orthorhombic YCoAl4 [Cmcm] / r²SCAN / volume per atom 17.0 Å^3/atom
orthorhombic Ag2ZrGa [Pmm2] / r²SCAN / volume per atom 18.4 Å^3/atom